First-principles data

Formula & Symmetry & Case & experimental value & Functional & Remark & Result \\
\hline
Pb3BiIr4O14 & #51 & - & - & r2SCAN & - & shear modulus 98 GPa; elastic modulus (E) 249 GPa \\
alpha-Y$_2$TiO$_5$ & - & Ca on the Y site (CaY) & - & r²SCAN, against HSE06's band edges & - & donor depth below E$_c$ 4.37 eV; depth of the defect's deepest level from the nearer band edge 1.09 eV; acceptor ionisation energy (E$_A$ − E$_V$) 1.09 eV \\
Nb$_7$VO$_{20}$ & Immm, No. 71 & - & - & PBEsol & - & volume per atom 14 A^3/atom \\
ThPI & R-3m & - & - & HSE06 & - & calculated band gap E$_g$ 1.8 eV \\
CuBe3AlO5 & P63mc & (10-10) surface & - & r²SCAN+U & may be polar & E$_{surf}$ 2.0 J m-2 \\
rhombohedral lanthanum cobaltite & - & - & LaCoO3 (phase not stated): saturation moment per atom = 0.12 μB (10 K, tensile-strained epitaxial film on LSAT(110), magnetization curve) & r2SCAN & - & net spin moment 0.0 μB per atom \\
TlCeSe2 & R-3m & - & - & HSE06 & - & calculated band gap E$_g$ 2.2 eV \\
(111) L21 Fe$_2$TiAl surface & - & - & - & r2SCAN & - & E$_{surf}$ 2.2 J m-2 \\
(111) Ba$_3$Pt$_7$Au$_8$ surface & Cmmm, No. 65 & - & - & r2SCAN & - & workfunction 3.9 eV \\
defect chalcopyrite zinc indium selenide & - & - & - & r²SCAN+rVV10 & - & shear modulus 20 GPa; elastic modulus (E) 51 GPa \\
HfNb$_2$O$_7$ & Pa-3, No. 205 & - & - & r2SCAN & - & mass density 4.07 g cm⁻³; signed distance to the hull of all other phases (positive above) 86 meV/atom; cohesive energy E$_c$ 6.99 eV per atom \\
ZnBe$_2$S$_3$ & P3$_1$, No. 144 & - & - & r2SCAN & - & electron effective mass for density of states calculations 2.24 mₑ; DOS effective mass m$_d$* for holes 1.67 mₑ; smallest vertical gap to the next band up among states near the conduction band edge 0.02 eV; minimum directional electron effective mass 0.54 mₑ; electron effective mass in the heaviest direction 1.25 mₑ; abs(E$_c$↑ − E$_c$↓) 0.00 eV \\